Simulation summary

[CCSD(T)//ωB97X-D3(BJ)] electron-induced loss of a singly charged fluorine cation from gas-phase AsOF2 leaving neutral AsOF and 2 free electrons (remark: not checked against measurements): 0 K thermochemical threshold energy = 19.69 eV
[B2GP-PLYP-D3(BJ)//ωB97X-D3(BJ)] gas-phase dissociative electron attachment e⁻ + Ru(allyl)Br(CO) → Ru(allyl)Br⁻ + CO (remark: not checked against measurements): 0 K thermochemical threshold energy = 0.49 eV